First-principles data

Al/V-codoped ZrO2 in the antipolar Pbca phase, 3.12 cation% Al and 3.12 cation% V, σ = 0, single SQS configuration, Zr30AlVO64 / DFT-r2SCAN (remark: not checked against measurements) / energy difference from the polar Pca2_1 phase, E − E(Pca2_1) 9.2 meV per formula unit